Computed values

low-density non-crystalline InGaZnO₄ (mass density 5.53 g/cm³), Zn atom (bonded to 4 O at 1.88 to 2.07 Å), quenched structure 4, no defects; HSE06 on r2SCAN geometries (remark: such values missed their lab check; a learned potential made the glass); ⁶⁷Zn C_Q: 28.7 MHz